DFT results

| Compound | Space group | Functional | Shear modulus [GPa] | E-modulus [GPa] | Negative ratio of transverse to axial strain | Crystallographic density D_x [g/cm^3] | Modulus of hydrostatic compression [GPa] | Universal anisotropic index |
|---|---|---|---|---|---|---|---|---|
| orthorhombic MnGaAl₃ | Imma, No. 74 | r²SCAN | 50.5 | 126 | 0.25 | 4.33 | 84.2 | 1.6 |